With AM05, we obtain for a (010) slab of Ni₃Si₄ [#12] (5.4 Å thick) a density of electronic states g(E) within roughly 0.2 eV on either side of the Fermi level of 0.397 states/eV per atom.
Calculations on Mg₄In₄Sn [#139] with DFT-HSE06 yield a density of electronic states g(E) within roughly 0.2 eV on either side of the Fermi level of 0.385 states/eV per atom.
With DFT-PBEsol, we obtain for a (0001) slab of CrCo₃ [#194] (3.9 Å thick) (remark: doubtful) a density of electronic states g(E) within roughly 0.2 eV on either side of the Fermi level of 1.117 states/eV per atom, a spin polarization ratio near the Fermi energy of -64.17 % and a highest spin moment of any atom of 1.599 μ_B.
With AM05, we obtain for a (110) slab of Sr₃Cu₂In₄ [#12] (8.6 Å thick) (remark: doubtful: the cells may differ in a second way, such as a distortion that only some of them made, so their differences needn't come from the stated change) a density of electronic states g(E) within roughly 0.2 eV on either side of the Fermi level of 0.761 states/eV per atom.
Calculations on a (100) slab of Ti₅Si [#65] (9.8 Å thick) with vdW-DF-cx yield a density of electronic states g(E) within roughly 0.2 eV on either side of the Fermi level of 1.348 states/eV per atom.
Calculations on the (010) surface of VCo5 [Cmmm] (10.5 Å film) with DFT-PBEsol (remark: doubtful) yield a density of electronic states g(E) within roughly 0.2 eV on either side of the Fermi level of 1.191 states/eV per atom, a spin polarization ratio near the Fermi energy of -57.38 % and a highest spin moment of any atom of 1.342 μ_B.
Calculations on a sheet of RuI3 [R-3] (5 layers) with rVV10 yield a density of electronic states g(E) within roughly 0.2 eV on either side of the Fermi level of 1.223 states/eV per atom.
With DFT-PBEsol, we obtain for a (010) slab of TaNb₃C₂ [#31] (10.9 Å thick) a density of electronic states g(E) within roughly 0.2 eV on either side of the Fermi level of 0.679 states/eV per atom.
Calculations on YTiIr₂Al [#119] with DFT (LDA) yield a density of electronic states g(E) within roughly 0.2 eV on either side of the Fermi level of 0.773 states/eV per atom.
Calculations on a (100) slab of LaNi₂SnP [#129] (6.4 Å thick) with HSEsol yield a density of electronic states g(E) within roughly 0.2 eV on either side of the Fermi level of 0.356 states/eV per atom.
Calculations on the (10-11) surface of PtPd2Te6 [R-3] (11.3 Å film) with DFT (LDA) yield a density of electronic states g(E) within roughly 0.2 eV on either side of the Fermi level of 0.443 states/eV per atom.
With optB88-vdW, we obtain for a thin film exposing the (001) face of BaIr₄In₆ (thickness t ≈ 10 Å (ordered-cell indices), Ga substitution at the outermost In sites) a density of electronic states g(E) within roughly 0.2 eV on either side of the Fermi level of 0.660 states/eV per atom.